r2SCAN+rVV10 with HSE06 band edges gives CuAu(101) on SnO2(101) an electron barrier of 0.03 eV.

r2SCAN with HSE06 band edges gives PdSi on Si(110), with segregated W (remark: this method failed its lab check) an electron barrier of 0.60 eV and a hole barrier of 0.52 eV.

r²SCAN predicts that the junction of (021)-oriented C49-TiSi2 with Si(110) (remark: an idealized interface; this method failed its lab check) has an electron barrier of 0.41 eV and a hole barrier of 0.37 eV.

r2SCAN with HSE06 band edges predicts that a film of ZrFe2 on 6H-SiC(000-1) (remark: this method failed its lab check) has an electron barrier of 1.35 eV and a hole barrier of 1.56 eV.

r2SCAN with HSE06 band edges predicts that a film of ZrNi on Ge(110) (remark: this method failed its lab check) has an electron barrier of 0.49 eV and a hole barrier of 0.17 eV.

r2SCAN+rVV10 with HSE06 band edges predicts that trigonal Ti2O(0001) on rhombohedral YOF(0001) (remark: this method failed a lab check: a barrier's change between two metals on one substrate) has an electron barrier of 1.61 eV and a hole barrier of 5.05 eV.

r2SCAN+rVV10 with HSE06 band edges predicts that the Ag(111)–1L MoSe2 interface (remark: this method failed a lab check: a barrier's change between two contacts, against spectra) has an electron barrier of 0.438 eV and a hole barrier of 1.367 eV.

r2SCAN with HSE06 band edges gives a film of Tl on Ge(001) an electron barrier of 0.71 eV and a hole barrier of -0.05 eV.

r2SCAN+rVV10 with HSE06 band edges gives AgMg(110) on baddeleyite-structured HfO2(001) an electron barrier of 1.27 eV.

r2SCAN with hybrid band edges predicts that the Ga0.6Mg0.4O1.11N0.12–GaN interface (remark: a learned potential made the glass; this method failed a lab check: barrier for electrons) has an electron barrier of 0.54 eV.

r2SCAN with HSE06 band edges gives a film of Y5Si3 on Si(001), with C segregation (remark: this method failed its lab check) an electron barrier of 0.10 eV and a hole barrier of 1.02 eV.

r2SCAN with HSE06 band edges predicts that a film of TaB on InP(110) (remark: this method failed its lab check) has an electron barrier of 0.35 eV and a hole barrier of 0.99 eV.